{"compound": "RbLiCu2Te2", "space_group": "P-3m1", "system": "neutral Cu-on-Li antisite, 24-atom cell", "method": "PBE", "average outward breathing displacement of the defect's nearest neighbours [Å]": -0.092, "max. displacement of host atoms [Å]": 0.825}
{"compound": "CrNaSe2", "space_group": "R-3m, rhombohedral", "system": "(11-20) facet, film thickness 3.8 Å", "method": "PBE", "workfunction [eV]": 4.07}
{"compound": "WC-type molybdenum mononitride", "system": "(11-20) facet, film thickness 7.2 Å", "method": "r2SCAN", "remark": "doubtful: it includes the strain energy of another functional's geometry", "surface energy σ [J/m^2]": 2.11}
{"compound": "ordered AlP0.75As0.25", "space_group": "R3m, rhombohedral", "system": "S substituting for As, 1 of 4 replaced", "method": "LDA", "remark": "doubtful: it includes the strain energy of another functional's geometry", "substitution energy E_sub [eV]": -0.37}